DFT results

ferroelectric lithium tantalate in #161 by B3LYP => theoretical widest band gap in the vicinity of the Fermi level 5.629 eV, theoretical HOMO-LUMO energy gap ΔEHL 5.629 eV [experiment: band gap = 4.7 eV]
anatase-type ZrO2 in I41/amd, neutral O vacancy, 30-atom cell by DFT (PBE) => mean radial displacement of the defect's first coordination shell (positive outward) 0.004 Å, largest displacement of a host atom 0.056 Å